Crystal & System & Theory & Remark & Q$_{Bader}$ of Al (ground state) [e] & Al Bader charge (core-hole state, incl. hole charge) [e] \\
\hline
bare non-crystalline Al$_2$O$_3$ & surface Al atom (bonded to 3 O, and to S of the adsorbate; 0.2 Å below the adsorbate-free surface's top heavy atom) beside intact adsorbed EtSH, surface coverage 0.90 nm⁻² & r2SCAN on r2SCAN+rVV10 geometries & one small patch, and a learned potential made the glass; at best metastable, as a reacted form is lower & 2.44 & 2.81 \\